At the PBEsol on HSE06 geometries level, Mo at the Al position in wurtzite AlN [No. 186] (charge +2, spin 1/2, about Cs symmetry, nucleus: Al with 4 N at 1.87 to 1.96 Å, 3.2 Å from the atom with the most spin, mean of 2 alike) shows an aluminum-27 nuclear quadrupole coupling eQV_zz/h of 6.79 MHz and a Voronoi atomic spin population ρ of 0.011 electrons.
At the PBEsol on HSE06 geometries level, the complex formed by the H interstitial and Al at the Ti position in rutile TiO<sub>2</sub> (charge -1, spin 1/2, about C1 symmetry, nucleus: Al with 6 O at 1.87 to 1.97 Å, part of the defect, 3.49 Å from the atom with the most spin) (remark: the sign means little, as η is near 1) shows an aluminum-27 nuclear quadrupole coupling eQV_zz/h of 3.13 MHz.
At the r²SCAN on HSE06 geometries level, the complex formed by the H interstitial and Zr at the Al position in α-Al<sub>2</sub>O<sub>3</sub> [No. 167] (charge -1, spin 1/2, about C1 symmetry, nucleus: Al with 6 O at 1.85 to 2.01 Å, 3.44 Å from the atom with the most spin) shows an aluminum-27 nuclear quadrupole coupling eQV_zz/h of -5.41 MHz and a Voronoi atomic spin population ρ of 0.003 electrons.
At the DD-PBE0 on HSE06 geometries level, the complex formed by B at the C position and Al at the Si position in β-SiC (3C polytype, charge -1, spin 1/2, about C3v symmetry, nucleus: Al with 3 C at 1.96 Å and 1 B at 2.13 Å, part of the defect, 2.13 Å from the atom with the most spin) shows an aluminum-27 nuclear quadrupole coupling eQV_zz/h of 10.8 MHz and a Voronoi atomic spin population ρ of 0.145 electrons.